Computed values

ωB97M-V/SMD//B3LYP-D4 gives the aqueous cleavage of the Si-O bond of Si(OH)2-O in the ring Si(OH)2O(Si(OH)2O)3 (a cluster model of SiO2) by water (helped by H3PO4) (3 additional explicit water molecules, 1 M etchant, associative mechanism) (remark: this method missed its lab check) an electronic energy change on forming the reactant complex from the isolated reactants of -83.3 kJ/mol, a ΔE_elec of TS1 (Si-O formation) vs. separated reactants of -27.9 kJ/mol, an electronic energy of INT (adduct) relative to infinitely separated reactants of -44.1 kJ/mol, a ΔE‡_elec (separated reactants → TS2, Si–O bond rupture, 3 × H transfer) of -15.6 kJ/mol and a ΔEel(separated reactants → product complex) of -51.4 kJ/mol.
LAK with a full core hole on r²SCAN geometries gives an O atom (neighbours Zn at 1.91 Å (which has 4 O), Ga at 1.94 Å (5 O), In at 2.06 Å (5 O)) in underdense amorphous InGaZnO4 of density 5.53 g/cm³ (no defects, quench #1, broadening = 1 eV, energy calibrated to expt. ZnO peak) (remark: such values missed their lab check; a learned potential made the glass) a photon energy at which the O K-edge absorption cross section first reaches 0.25 Mb of 531.11 eV, an O K-edge absorption centroid position in the 528–548 eV window of 538.59 eV, an O K-edge XAS peak position (1st of 5 peaks) of 534.5 eV, a position of the 2nd of 5 oxygen K-edge absorption peaks of 538.9 eV, an oxygen K-edge NEXAFS peak position (3rd peak out of 5) of 541.4 eV and an E_peak (O K-edge XAS, peak 4 of 5) of 544.0 eV.
ωB97M-V//ωB97X-D3(BJ) gives the gas-phase dissociation ZnH(NEt2) → Zn(NEt2) + H (remark: not checked against measurements) a 0 K bond dissociation energy of 3.55 eV.
HSE06 on r²SCAN+rVV10 geometries gives Mg-Hf codoped zincblende GaN with 12.5% and 12.5% of the cations replaced, respectively (fully relaxed, single Ga36Mg6Hf6N48 SQS) (remark: not checked against measurements) a valence band top measured from that of the wurtzite phase, using anion alignment of -0.21 eV and a CBO with respect to the wurtzite phase (anion-aligned, positive if higher than in wurtzite) of -0.12 eV.